Calculated properties

According to DFT (r2SCAN), monoclinic AgO₈W₃ (C2/m, No. 12) (remark: doubtful: it includes the strain energy of another functional's geometry) has an E_form of -1.8 eV/atom.
According to WC, tetragonal AgCo₄Cu (P4/mmm, No. 123) (remark: doubtful: it includes the strain energy of another functional's geometry) has an E_form of 0.2 eV/atom.